{"compound": "tantalum nitride", "space_group": "P-6m2, No. 187", "system": "(10-10) cleavage through a layer of substitutional O on N sites, WC-type structure, 2.95 O per nm² or 1 per 4 primitive cells of the plane, neutral cell, cut between atomic planes 1.70 Å apart, with N outermost on one side and Ta on the other", "method": "r²SCAN", "remark": "not checked against measurements; r2SCAN probably overstates the clean faces' magnetism", "change in rigid work of separation per O atom relative to the pure crystal [eV]": -2.94, "theoretical cohesive strength for rigid-block separation [GPa]": 57.3, "peak traction change Δσ_max/σ_max,0 relative to the pure crystal [%]": -9.0}